Simulation summary

Task: estimate the r2SCAN+U result for Cr1 Na1 O4 V1 in Cmc2₁.
Answer: net magnetic moment μ 0.00 μB per atom

Q: What does vdW-DF3-opt2 give for rubidium oxide in R3̄m?
A: The net magnetic moment μ is 0.00 μB per atom.

Task: estimate the DFT (r2SCAN) result for Ca4 La1 Sb1 Te4 in I4/m.
Answer: net magnetic moment μ 0.00 μB per atom

Task: estimate the DFT (r2SCAN) result for KAuH6 in R-3m.
Answer: net magnetic moment μ 0.00 μB per atom

Q: What does r2SCAN+D4 give for Zn2TeCl2 in I-4m2?
A: The net magnetic moment μ is 0.00 μB per atom.

Task: estimate the DFT (r2SCAN) result for Fe3 Na4 Ni1 O8 in C2/m.
Answer: net magnetic moment μ 0.38 μB per atom

Q: What does r2SCAN+U give for Co1 Mg2 O3 in Immm?
A: The net magnetic moment μ is 0.00 μB per atom.

Q: What does r2SCAN+U+rVV10 give for MoCl5 in P-1 (remark: the magnetic order is undecided)?
A: The net magnetic moment μ is 0.17 μB per atom.

Q: What does DFT (r2SCAN) give for Al7 La3 Si1 Sr1 in R3m?
A: The net magnetic moment μ is 0.00 μB per atom.

Q: What does r2SCAN+rVV10 give for Zn4Te3S in P-43m?
A: The net magnetic moment μ is 0.00 μB per atom.

Task: estimate the DFT (r2SCAN) result for Al1 La2 Mo1 O6 in P2₁/c.
Answer: net magnetic moment μ 0.00 μB per atom

Q: What does r2SCAN+rVV10 give for Cd1 Te4 Tl2 in I4̄2d?
A: The net magnetic moment μ is 0.00 μB per atom.

Q: What does r2SCAN+rVV10 give for Cs1 Hg2 Li3 S4 in Cmme?
A: The net magnetic moment μ is 0.00 μB per atom.

Q: What does DFT-PBE give for lutetium tungstate in P4̄?
A: The net magnetic moment μ is 0.00 μB per atom.

Task: estimate the DFT (r2SCAN) result for Ba1 Pt4 Si1 in Cmcm.
Answer: net magnetic moment μ 0.00 μB per atom

Q: What does DFT-PBE give for Li2 P2 Zr1 in P3̄m1?
A: The net magnetic moment μ is 0.00 μB per atom.